Calculated properties

formula  symmetry  case  method  result
Ni7GaAs2  I4/mmm  (118) surface  the study of adsorption in BEEF-vdW (on RPBE's structures)  spread of the adsorption energy of H over BEEF-vdW's ensemble 0.09 eV; spread of the adsorption energy of S over BEEF-vdW's ensemble 0.17 eV; spread of the adsorption energy of H less that of S over BEEF-vdW's ensemble 0.11 eV
GdNi2Sn  Fm-3m  (110) surface, slab: large  the study of adsorption in BEEF-vdW (on RPBE's structures)  spread of the adsorption energy of H over BEEF-vdW's ensemble 0.08 eV
Au₅InSr  No. 119  (110) face  the study of adsorption in BEEF-vdW (on RPBE's structures)  spread of the adsorption energy of H over BEEF-vdW's ensemble 0.22 eV; spread of the adsorption energy of O over BEEF-vdW's ensemble 0.26 eV; spread of the adsorption energy of H less that of O over BEEF-vdW's ensemble 0.38 eV
HfSiTa  No. 139  (001) face  the study of adsorption in BEEF-vdW (on RPBE's structures)  spread of the adsorption energy of H over BEEF-vdW's ensemble 0.17 eV
PrHfPd6  P4/mmm  (112) surface, slab: large  the study of adsorption in BEEF-vdW (on RPBE's structures)  spread of the adsorption energy of H over BEEF-vdW's ensemble 0.10 eV; spread of the adsorption energy of N over BEEF-vdW's ensemble 0.22 eV; spread of the adsorption energy of H less that of N over BEEF-vdW's ensemble 0.19 eV
AlMgSi  No. 62  (001) face  the study of adsorption in BEEF-vdW (on RPBE's structures)  spread of the adsorption energy of H over BEEF-vdW's ensemble 0.13 eV; spread of the adsorption energy of S over BEEF-vdW's ensemble 0.23 eV; spread of the adsorption energy of H less that of S over BEEF-vdW's ensemble 0.18 eV
C₂GaMn₂Ti  No. 194  (0001) face  the study of adsorption in BEEF-vdW (on RPBE's structures)  spread of the adsorption energy of H over BEEF-vdW's ensemble 0.09 eV; spread of the adsorption energy of N over BEEF-vdW's ensemble 0.30 eV; spread of the adsorption energy of H less that of N over BEEF-vdW's ensemble 0.22 eV
AlNiV  No. 63  (010) face  the study of adsorption in BEEF-vdW (on RPBE's structures)  spread of the adsorption energy of H over BEEF-vdW's ensemble 0.07 eV; spread of the adsorption energy of OH over BEEF-vdW's ensemble 0.24 eV; spread of the adsorption energy of H less that of OH over BEEF-vdW's ensemble 0.26 eV
SmCo9Si4  I4/mcm  (110) surface  the study of adsorption in BEEF-vdW (on RPBE's structures)  spread of the adsorption energy of H over BEEF-vdW's ensemble 0.08 eV; spread of the adsorption energy of S over BEEF-vdW's ensemble 0.16 eV; spread of the adsorption energy of H less that of S over BEEF-vdW's ensemble 0.16 eV
InPd₂Sr  No. 194  (0001) face  the study of adsorption in BEEF-vdW (on RPBE's structures)  spread of the adsorption energy of H over BEEF-vdW's ensemble 0.11 eV; spread of the adsorption energy of O over BEEF-vdW's ensemble 0.44 eV; spread of the adsorption energy of H less that of O over BEEF-vdW's ensemble 0.36 eV
Sr4Pd3Ge  Pmm2  (001) surface  the study of adsorption in BEEF-vdW (on RPBE's structures)  spread of the adsorption energy of H over BEEF-vdW's ensemble 0.07 eV; spread of the adsorption energy of CO over BEEF-vdW's ensemble 0.16 eV; spread of the adsorption energy of H less that of CO over BEEF-vdW's ensemble 0.12 eV
C₃TiV₂  No. 12  (131) face, slab: large  the study of adsorption in BEEF-vdW (on RPBE's structures)  spread of the adsorption energy of H over BEEF-vdW's ensemble 0.10 eV
Bi₃Rh₂  No. 194  (0001) face  the study of adsorption in BEEF-vdW (on RPBE's structures)  spread of the adsorption energy of H over BEEF-vdW's ensemble 0.08 eV; spread of the adsorption energy of OOH over BEEF-vdW's ensemble 0.29 eV; spread of the adsorption energy of H less that of OOH over BEEF-vdW's ensemble 0.24 eV
γ′-Ni3Al  Pm-3m  (111) surface  the study of adsorption in BEEF-vdW (on RPBE's structures)  spread of the adsorption energy of H over BEEF-vdW's ensemble 0.09 eV; spread of the adsorption energy of O over BEEF-vdW's ensemble 0.25 eV; spread of the adsorption energy of H less that of O over BEEF-vdW's ensemble 0.28 eV
C₂Mo₃  No. 167  (01-12) face  the study of adsorption in BEEF-vdW (on RPBE's structures)  spread of the adsorption energy of H over BEEF-vdW's ensemble 0.06 eV; spread of the adsorption energy of N over BEEF-vdW's ensemble 0.12 eV; spread of the adsorption energy of H less that of N over BEEF-vdW's ensemble 0.09 eV
BiHRh₃  No. 221  (111) face  the study of adsorption in BEEF-vdW (on RPBE's structures)  spread of the adsorption energy of H over BEEF-vdW's ensemble 0.09 eV; spread of the adsorption energy of OOH over BEEF-vdW's ensemble 0.42 eV; spread of the adsorption energy of H less that of OOH over BEEF-vdW's ensemble 0.37 eV